Calculated properties

GFN1-xTB (tight binding) gives Sn3Si (space group P-4m2) a volume of 30.6 Å³/atom. PET-OMat-S (machine-learned potential) gives Zr3Si3N8 (space group R3) (remark: without LO-TO splitting) a highest zone-center phonon frequency of 889 cm-1. DFT (PBEsol) predicts that trigonal Mg<sub>4</sub>GeSiO<sub>8</sub> (space group P3m1) has a static dielectric constant of 8.1. DFT-LDA predicts that monoclinic SnGe<sub>3</sub>Se<sub>3</sub>Te (space group Pm) (shear strain of +3.6% between the [100] and [010] directions) (remark: doubtful: the gap is so narrow that the bands may be inverted) has a hole mass (harmonic mean over directions) of 0.268 m_e. SevenNet-0 (machine-learned potential) predicts that monoclinic CdPbSi<sub>2</sub>O<sub>7</sub> (space group C2) has a bulk modulus of 118 GPa. DFT-LDA gives trigonal GaAlAsSb (space group P3m1) (uniaxial strain ε = +0.8% along [0001]) a lowest optical phonon at the zone centre (negative if imaginary) of 52.38 cm⁻¹. DFT (PBEsol) gives orthorhombic Zr<sub>2</sub>HfTiO<sub>8</sub> (space group Immm) a formation energy of -3.42 eV/atom. Measurements on HfSiO4 (hafnon (zircon structure), I41/amd) find a formation enthalpy of -2050.6 kJ/mol (298 K, drop solution calorimetry). MACE-MPA-0 (machine-learned potential) predicts that HfSiO4 (space group Cmmm) has a formation energy of -3.10 eV/atom. MACE-MPA-0+D3(BJ) (machine-learned potential) gives tetragonal KLaSn<sub>2</sub>O<sub>6</sub> (space group P4/mmm) (initial symmetry: Cm (No. 8)) a volume of 13.6 Å³/atom. BLYP gives hexagonal Cu<sub>2</sub>BiSb (space group P-6m2) (-3% isotropic strain within the (0001) plane) a calculated band gap of 0.00 eV. DFT (PBEsol) predicts that RuSi2 (space group Fm-3m) (on the lattice of NiSi2) has a lowest optical phonon at the zone centre (negative if imaginary) of 360.6 cm⁻¹. r2SCAN meta-GGA gives monoclinic La<sub>2</sub>TaNbO<sub>8</sub> (space group P2) a hole mass (harmonic mean over directions) of 1.936 m_e.